[a mean-field microkinetic model on rev-vdW-DF2 (worse than guessing on published processes)] ABC-type thermal ALD of Mo on Mo(110) (A = MoBr4, B = O2, C = CH3OH), doses: 10 Pa for 2 s then 100 Pa for 10 s then 100 Pa for 10 s, with 5 s purges (remark: this model missed its lab check; saturation is unsure, as dense layers rebuild the surface; no growth of Mo, with solid MoO2 favoured; that may be false, as this functional puts deposition too far uphill): net per-cycle Mo growth at 100 °C = 0.00 atoms/nm², net per-cycle Mo growth at 200 °C = 0.00 atoms/nm², net per-cycle Mo growth at 300 °C = 0.00 atoms/nm², net per-cycle Mo growth at 400 °C = 0.00 atoms/nm²